gas-phase ion-pair formation e⁻ + GaMe3(NMe3) → GaMe2(NMe3)⁺ + CH3⁻ + e⁻ by r2SCAN-D4//ωB97X-D3(BJ) (remark: not checked against measurements) => thermochemical threshold energy at 0 K 8.01 eV
layer of CO adsorbed on the silicon-terminated (210) face of TiSi (indexed with b < c < a), 0.97 nm² surface supercell by optB88-vdW//rev-vdW-DF2 (remark: not checked against measurements) => mean adsorption energy per adsorbate (negative if bound) (1.0 per nm²) -1.35 eV, mean adsorption energy per adsorbate (negative if bound) (2.1 per nm²) -1.37 eV, mean adsorption energy per adsorbate (negative if bound) (4.1 per nm²) -1.34 eV, mean adsorption energy per adsorbate (negative if bound) (6.2 per nm²) -1.33 eV, mean adsorption energy per adsorbate (negative if bound) (8.2 per nm²) -1.30 eV, mean adsorption energy per adsorbate (negative if bound) (9.2 per nm²) -1.23 eV
alpha-quartz silicon(IV) oxide [P3221, no. 154], pair made of Al substituting for Si and Cu at an interstitial site, charge +1, spin 1/2, about C1 symmetry, nucleus: Si with 4 O at 1.59 to 1.64 Å, 2.8 Å from the atom with the most spin by DD-PBE0 on HSE06 geometries (remark: the isotropic part lacks core polarization) => isotropic ²⁹Si hyperfine coupling a 2.30 MHz, axial ²⁹Si hyperfine coupling b (A∥ = a + 2b) 0.48 MHz
C vacancy in a stack of monoclinic HfO2(001) between Ti3AlC(001) electrodes, electrode site coordinated to 6 Ti, 2.0 Å in from interface 1, density per area 7.5×10¹³ cm⁻² by hybrid DFT (HSE06) (remark: one site in one model; run without spin; not checked against measurements) => formation energy at the electrode's Fermi level (against graphite) 2.44 eV
freestanding HfO2 membrane with (111) faces and 5 cation layers, derived from the polar oIII polymorph (Pca2_1), P ∥ c, 3 NH3(ads) per face, 45 Å² cell by PBEsol on r2SCAN+rVV10 geometries (remark: not checked against measurements; includes the effect of the field from its faces' net charge) => excess energy per surface area (mean of both faces, relative to the crystal and free NH3 at 0 K) 0.361 J/m², energy relative to the bulk monoclinic (P21/c) phase and free NH3 at 0 K 161.1 meV per cation, energy change from the bare film (per NH3 taken up, negative if favorable) -0.992 eV
the reaction CHCHCHCHCCC* + O* → CCHCHCHCCC* + OH* on Mo(110) by optB88-vdW//rev-vdW-DF2 (remark: not checked against measurements) => reaction energy (each species adsorbed separately) 0.69 eV
O vacancy with two H inside, in amorphous InZnO (cation ratio In:Zn = 2:1), site-averaged value by HISS (remark: a learned potential made the glass; not checked against measurements) => reaction energy per H of filling the vacancy from H2 gas (negative if favourable) (charge 0 when empty and 0 when filled, Fermi level at the conduction band minimum) 0.07 eV, reaction energy per H of filling the vacancy from H2 gas (negative if favourable) (charge +2 when empty and 0 when filled, Fermi level at the conduction band minimum) 0.25 eV
atomic F adsorbed on bare InAs(110), coverage 0.64 per nm² by r2SCAN+rVV10 (remark: a self-trapped state could be lower; the gap nearly closes, so it's sensitive to the cell and method) => shortest bond from adsorbate F to surface In 2.17 Å
YAG (Y3Al5O12) [Ia-3d], Na on Al's site, on the 16a site with 6 O neighbours at a mean 1.92 Å, with the pure elements as reservoirs by hybrid DFT (HSE06) (remark: a lower state may be missing; not checked against measurements) => formation energy with Fermi level in mid gap 5.98 eV, most stable charge with Fermi level in mid gap -2 e, formation energy with Fermi level at valence band top (charge -2) 12.27 eV
rhombohedral scandium trichloride [R-3, no. 148] by r2SCAN+rVV10//rev-vdW-DF2 (remark: not checked against measurements; has imaginary modes; counts from a magnetic state of an element, which rev-vdW-DF2 finds nonmagnetic) => harmonic enthalpy of formation at 298 K (from solid Sc and Cl2 gas at 1 bar) -2.499 eV/atom
the gas-phase ion-pair formation e⁻ + HfCp2(NH2) → HfCp(NH2)⁺ + Cp⁻ + e⁻ by r2SCAN-D4//ωB97X-D3(BJ) (remark: not checked against measurements) => thermochemical threshold energy at 0 K 8.81 eV
the reaction TiBr4* → TiBr3* + Br* on Si/Ti-terminated C54-TiSi2(131) (axes a < b < c) by r2SCAN+rVV10//rev-vdW-DF2 (remark: this method puts whole depositions too far uphill) => reaction energy (each species adsorbed separately) -0.89 eV
amorphous Al2O3 with 7.2 OH groups/nm², surface O atom (bonded to H, and to S of the adsorbate; accepting an H bond from O, donating an H bond to O; 0.1 Å below the adsorbate-free surface's top heavy atom) beside reacted atomic S (turned into HOS (with OH from the slab, on Al)), at a coverage of 0.90/nm² by HSE06 ΔSCF on r2SCAN+rVV10 geometries (remark: its lab check passed, but had no case like this; one small patch, and a learned potential made the glass; the surface is metastable, as it has a lower form; other products may be lower) => core-level O 1s binding energy (from the vacuum level of the adsorbate-free surface, calibrated to one measured line) 537.69 eV, core-level O 1s binding-energy shift (relative to the substrate's own line) 1.70 eV
adsorbate-free W(100), one impact of a neutral 8 eV He atom, incident along the normal, on a line that passes 1.65 Å from W at the top and 1.80 Å from W at the top, slab at 0 K by r2SCAN molecular dynamics (remark: one trajectory, not a mean) => kinetic energy of the atoms that stay (at the run's end, after 114 fs) 0.36 eV, gain in potential energy (at the run's end, after 114 fs) 0.32 eV, energy carried off by the damping that stands for the surrounding solid (at the run's end, after 114 fs) 0.02 eV
gaseous VBr2 by PBE0-D3(BJ) => dipole moment 0.00 D, HOMO energy -7.47 eV, calculated HOMO-LUMO gap 4.24 eV, zero-point energy 4.0 kJ/mol, standard entropy at 298 K 313 J/(mol K), harmonic wavenumber of the strongest infrared band 398 cm-1
a-Si2N2O (1.7 NH2 nm⁻², 3.4 OH nm⁻², 3.4 NH nm⁻²), etch step (*NH)2(*O)Si(OH) + H2O(g) → (*NH)(*O)Si(OH)2 + *NH2 (H2O breaking the Si-N back bond), fourfold-coordinated Si, initially 1.62/1.66 Å from its O neighbors and 1.70/1.73 Å from its N neighbors, 1.73 Å bond dissociates, 1.18 nm² simulation cell by r2SCAN+rVV10 (remark: its edge-sharing tetrahedra may be unusually reactive; one patch of a glass that a learned potential made; one site of one small amorphous model; the surface is metastable, as it has a lower form) => zero-point correction to the reaction energy (from the separated reactants to the product) 0.13 eV